With HSE06, we obtain for Cu replacing Co (Cu_Co) in Pt7Co (Fm-3m) (1 out of 4) an electronic density of states near the Fermi level (within about 0.4 eV) of 0.612 states/eV per atom, a spin polarization near the Fermi level of -25.61 % and a largest atomic spin magnetic moment of 2.537 μB.